First-principles data

[GGA-PBEsol] PtCu4Al2 [R3m, #160], -0.8% axial strain in the [0001] direction: cell volume per atom = 13.1 A^3/atom